First-principles data

formula	case	theory	remark	ferroelectric displacement of the metal ions along armchair at s = 1.67 Å [Å]	ferroelectric displacement of the metal ions along armchair at s = 1.95 Å [Å]	ferroelectric displacement of the metal ions along armchair at s = 2.15 Å [Å]
SnS-type Janus monolayer Ge₂SSe having Ge–S atoms on the top face and Ge–Se atoms on the bottom face	single-domain polarization reversal in a frozen cell, reaction coordinate s = path length in all-atom coordinates	r²SCAN+rVV10	not checked against measurements	-0.42	-0.57	-0.65